When Ga0.2Al0.8Sb (alloy, F-43m) is measured, the band gap is 1.49 eV (300 K, cast ingot, p-type 8.6e17 to 2.8e18 cm-3, optical). HSE predicts that ordered Ga0.2Al0.8Sb in I-4, No. 82 has a computed maximum gap around the Fermi energy of 1.683 eV and a computed energy gap between occupied and unoccupied states of 1.683 eV.
r²SCAN predicts that O at the N position (O_N) (site 3 of 4) in ordered Sc0.75In0.25N in Cmmm, No. 65 (1 in 16) has a computed maximum gap around the Fermi energy of 1.194 eV and a computed energy gap between occupied and unoccupied states of 0.000 eV.
HSE06+D3(BJ) predicts that IrNiSe4 in C2/m, No. 12 has a computed bandgap energy of 0.00 eV.
HSE gives the (10-11) surface of Pd6AuIn8 in R-3 (12.5 Å film) (remark: doubtful: it includes the strain energy of another functional's geometry) a surface energy σ of 1.06 J/m².
r²SCAN gives Pt at the Pd position (Pt_Pd) in ScCoPdZn in F-43m, No. 216 (1 in 8) a unit cell dimension a of 6.119 Å, an average distance from the impurity site to the 8 nearest atoms of 2.657 Å and a relative variation of the volume per atom of 0.078 %.
HSE predicts that the (001) face of copper(II) tantalate in P-1, No. 2 (17.8 Å film) (remark: not the ground state) has an E_vac − E_CBM of 2.81 eV.
DFT-LDA gives neutral interstitial Cd (Cd_i) in Cd5ZnS3Te3 in Cm, No. 8 (36-atom cell, from the pure elements) (remark: doubtful: it includes the strain energy of another functional's geometry) an energy of formation of 1.47 eV.
HSE predicts that a (110) thin film of TiNbMnRu (about 9 Å thick, with Co for the outermost Mn) has a computed bandgap energy of 0.00 eV.
BEEF-vdW predicts that Ag3ScAl2O6 in C2/m, No. 12 has a conduction-band effective mass of 0.48 m0.
PET-OMAD-S (machine-learned potential) gives the (100) surface of YTaAl in P4/nmm (4.1 Å film) a surface energy σ of 1.59 J/m².
HISS+SOC gives the (110) face of NaBaHgBi in F-43m, No. 216 (5.7 Å film) an E_vac − E_CBM of 2.30 eV.
SOGGA predicts that the (010) face of V11Cr in Cmmm, No. 65 (6.3 Å film) has a WF of 4.87 eV.
GGA-PBEsol predicts that the (001) surface of Hf4NbN4 in I4/m (6.8 Å film) has a surface energy σ of 1.86 J/m².
r²SCAN predicts that the (100) face of Pd3Ni7 in C2/m, No. 12 (6.4 Å film) has a surface energy σ of 2.03 J/m².
DFT-LDA predicts that the (001) face of Nb4SnSe8 in F-43m, No. 216 (15.8 Å film) (remark: doubtful: it includes the strain energy of another functional's geometry) has a surface energy σ of 0.45 J/m².
DFT-LDA gives the (100) face of ScGa in Cmcm, No. 63 (15.8 Å film) a WF of 3.72 eV.
GGA-PBEsol predicts that Cl at the Se position (Cl_Se) in Pd3Se4 in I41/amd, No. 141 (1 in 16) has a ΔE_sub of 0.11 eV.
AM05 predicts that neutral Ag on the Ba site (Ag_Ba) in Ba2AgAuSb2 in P-6m2, No. 187 (24-atom cell, from the pure elements) (remark: doubtful: it includes the strain energy of another functional's geometry) has an energy of formation of 4.11 eV.
GGA-PBEsol gives the (010) face of CaNi2In2 in C2/m, No. 12 (9.9 Å film) (remark: doubtful) an electronic DOS in a window of about ±0.2 eV centered on the Fermi energy of 0.718 states/eV per atom.
GGA-PBEsol gives neutral I on the Te site (I_Te) in K2TeBr4I2 in C2/m, No. 12 (36-atom cell, from the pure elements) an energy of formation of 2.20 eV.
r2SCAN+SOC predicts that neutral H in an interstitial position (H_i) in Pd12In3Sb in P4/mmm, No. 123 (32-atom cell, from the pure elements) has an energy of formation of -0.28 eV.
GGA-PBEsol predicts that In at the Ga position (In_Ga) (site 1 of 2) in Ga2AlAs3 in C2221, No. 20 (1 in 8) (remark: doubtful: it relaxed to a cell whose proportions differ from the given one's by over 8%) has a ΔE_sub of 0.36 eV.
HISS predicts that the (001) face of In2HfCl2Br4 in C2/m, No. 12 (11.9 Å film) has an E_vac − E_CBM of 3.19 eV.
r2SCAN+D3(BJ) gives the neutral Ba vacancy (V_Ba) (site 3 of 3) in Ba4Bi2O in P21/m, No. 11 (28-atom cell, from the pure elements) an energy of formation of 3.74 eV.
HSE gives the (010) face of Rh3CuZn2 in Cmmm, No. 65 (6.3 Å film) an electronic DOS in a window of about ±0.2 eV centered on the Fermi energy of 0.481 states/eV per atom.
HISS gives the (010) face of ordered Cd0.4Zn0.6S in Cm, No. 8 (5.8 Å film) an E_vac − E_CBM of 3.32 eV.
DFT-LDA gives the (010) face of Sn5HgSe6 in C2/m, No. 12 (18.8 Å film) a computed bandgap energy of 0.00 eV.
SevenNet-0 (machine-learned potential) gives the neutral Y vacancy (V_Y) in Y2Pt4Al3Ge in P-4m2, No. 115 (30-atom cell, from the pure elements) an energy of formation of 3.40 eV.
r2SCAN+SOC predicts that Sc4PdNi3 in R-3m, No. 166 has an electronic DOS in a window of about ±0.4 eV centered on the Fermi energy of 0.653 states/eV per atom.
r2SCAN+SOC predicts that SrCa2Au in P4mm, No. 99 (remark: doubtful: it includes the strain energy of another functional's geometry) has a formation enthalpy of -0.42 eV/atom.
optPBE-vdW gives Sr at the Sc position (Sr_Sc) in Sc4C3 in I-43d, No. 220 (1 in 16) a ΔE_sub of 3.34 eV.
HSE gives Sr3Au2Ga4 in C2/m an electronic DOS in a window of about ±0.2 eV centered on the Fermi energy of 0.416 states/eV per atom.